r²SCAN-D4//ωB97X-D3(BJ) gives the gas-phase dissociative electron attachment e⁻ + ZnCl(acac) → ZnCl⁻ + acac (acac: acetylacetonato) (remark: not checked against measurements) a reaction threshold energy from thermochemistry at 0 K of 2.03 eV.
ωB97M-V//ωB97X-D3(BJ) gives the gas-phase dissociative electron attachment e⁻ + InCl2(StBu) → InCl2 + StBu⁻ (remark: not checked against measurements) a reaction threshold energy from thermochemistry at 0 K of 0.89 eV.